Task: estimate the ωB97X-D3(BJ) result for the complex between the products Ni(CH2CHCH2)Cl and CH3CHCH2 of the gas-phase Ni(CH2CHCH2)2 + HCl protolysis (spin singlet).
Answer: S − ΣS(free reactants) at 298 K, 1 bar -120.0 J/(mol K) and total Hirshfeld charge of the reactant 1 fragment 0.29 e

Q: What does PBEsol give for La on C's site in C in Fd-3m (charge +1) (remark: from a small supercell, whose images affect the defect strongly)?
A: The on-site force constant of La along the softest direction is 31.1 eV/Å², the La self-force constant in the principal direction of intermediate stiffness is 31.1 eV/Å² and the La self-force constant along the stiffest principal axis is 73.7 eV/Å².

Task: estimate the PBEsol result for Mo self-diffusion along the Σ3 (110) twist grain boundary in bcc Mo (remark: the same calculation in r2SCAN missed its lab check).
Answer: vacancy migration barrier along [1-12] (Mo vacancy) 1.03 eV, vacancy migration barrier along [1-1-1] (Mo vacancy) 0.89 eV, migration energy of the Mo self-interstitial atom (SIA) in the [1-12] direction 0.14 eV and migration energy of the Mo self-interstitial atom (SIA) in the [1-1-1] direction 0.21 eV

Q: What does B3LYP-D4/C-PCM give for the intermediate in the aqueous oxidation of the Si-Ge bond of Si(OSiH3)2(GeH3)-GeH3 (a cluster model of SiGe under its native oxide) by HO2⁻ (3 further explicit waters, etchant at 1 mol/L, multistep oxidation; at this point: adduct)?
A: The r(Si–Ge_leaving) is 2.411 Å.

Task: estimate the B3LYP-D4/C-PCM with no outer waters result for [Zr(HPO4)(H2PO4)(OH)(H2O)4]⁰(aq) (pentagonal bipyramidal, singlet, ligand bound by 2 phosphoryl O, protonated at phosphoryl O ×3; ligand, in any protonation state: phosphate).
Answer: O–H bond length for the most positively charged H 0.972 Å, vibrational zero-point energy 470.7 kJ/mol and number of atoms coordinated to Zr 7

Task: estimate the binary-encounter-Bethe (BEB) theory on Hartree-Fock orbitals with an ωB97M-V threshold result for gaseous FeOF2 (name: difluorooxoiron) (remark: not checked against measurements; its ionization threshold is unsure; Hartree-Fock's electronic state may differ from DFT's).
Answer: total electron-impact ionization cross section at 12 eV 0.00199 Å², total electron-impact ionization cross section at 15 eV 0.0832 Å², total electron-impact ionization cross section at 20 eV 0.655 Å², total electron-impact ionization cross section at 30 eV 2.33 Å², total electron-impact ionization cross section at 50 eV 4.27 Å² and total electron-impact ionization cross section at 70 eV 5.15 Å²

Q: What does r2SCAN give for an In atom (bonded to 5 O; 3.51 Å from the defect) at interstitial H (charge -1; as a hydroxyl; nearest metals Zn at 2.2 Å, Zn at 2.4 Å, In at 2.6 Å, In at 2.6 Å and In at 2.7 Å) in amorphous indium zinc oxide with an atomic In:Zn ratio of 1:1 (remark: not checked against measurements; a learned potential made the glass; metals trap two of the electrons, and in HSE06 such forms are almost never as stable as charge +1; includes a lasting rearrangement of the glass; without the cell's charged background, about 0.2 eV higher per unit of positive charge; with the core hole its sign may differ)?
A: The initial-state In 1s core-level shift (CLS) from the mean In binding energy in the defect-free film is -0.35 eV and the In 1s BE shift (initial state only, same atom, defective minus pristine) is -0.15 eV.

Q: What does r2SCAN+rVV10 give for the reaction CH3* + H* → CH4(g) (recombinative desorption) at two neighbouring top atoms (Ga-CH3 and Ga-H) on H/GaN(0001) (adsorbed H outside the reacting site, 1 In atom in the nearest like top-layer site not bonded to it) (0.75 ML H coverage, 1.05 nm² surface cell) (remark: this method missed its lab check on barriers)?
A: The activation energy Ea is 2.55 eV and the Ea,rev (from adsorbed products) is 0.51 eV.

Q: What does B2GP-PLYP-D3(BJ)//ωB97X-D3(BJ) give for the dissociative attachment of a free electron to ZrHCl3 (gas phase, products ZrCl3⁻ and H) (remark: not checked against measurements; a ground state's spin is unsure; spin-contaminated)?
A: The reaction threshold energy from thermochemistry at 0 K is 1.56 eV.

Q: What does r2SCAN give for the four-layer ABAB-stacked (hexagonal) inclusion on (111) in Al in Fm-3m, cubic (upper and lower faces combined) (remark: rough)?
A: The dilatation normal to the fault plane is 0.10 Å.

Task: estimate the r2SCAN on r2SCAN+rVV10 geometries result for a surface O atom (bonded to Si, and to Ga of the adsorbate; 0.3 Å below the adsorbate-free surface's top heavy atom) beside the adsorbed product of the step O-GaMe2* + H2O → O-GaMe(OH)* + CH4 (earlier: GaMe3 binds at O-H and loses Me as CH4) on α-cristobalite SiO2 (101) with silanol number αOH = 4.9 nm⁻² (single silanols) (adsorption density 0.61 nm⁻²) (remark: the product may have lower forms).
Answer: ground-state QTAIM charge of O -1.49 e and Bader charge on O in the core-hole state, including the charge of the hole -0.83 e

Task: estimate the PBEsol on rescaled r2SCAN geometries result for one oxygen atom captured by a single vacancy in V in Im-3m, cubic (O coordination: 5 V, incl. E_f(vacancy), O source: H2O, H2 released) (remark: not checked against measurements; run without spin, though r2SCAN would give the crystal moments).
Answer: dissolution energy neglecting zero-point vibrations 0.17 eV and solution energy including r2SCAN zero-point energy -0.04 eV